1. xenon (Xe) [Fm3̄m], P = 8 GPa: PBEsol+D3 calculated energy band gap 5.31 eV; vs measured: Xe (solid, Fm-3m) at ambient pressure: band gap = 9.28 eV (exciton absorption spectrum)
2. Lu3ZrAs4 [Cmmm]: HSE06 hybrid DFT density of states within about 0.2 eV of the Fermi energy 0.206 states/eV per atom